First-principles data

| Compound | Space group | Case | Functional | Density of electronic states g(E) within roughly 0.4 eV on either side of the Fermi level [states/eV per atom] | Spin polarization around the Fermi energy [%] | Cell spin magnetic moment [Bohr magnetons] | max. atomic spin moment m_s [Bohr magnetons] |
|---|---|---|---|---|---|---|---|
| tetragonal dicobalt boride (Co2B) | No. 140 | Sc_Co defect, on 1 of 16 sublattice sites | GGA-PBEsol | 0.982 | -40.58 | 11.51 | 1.305 |